First-principles data

formula, symmetry, system, method, remark, surface energy [J m⁻²]
orthorhombic VAlF5(001) surface, No. 71, 11.3 Å film, HSEsol, doubtful: it includes the strain energy of another functional's geometry, 1.01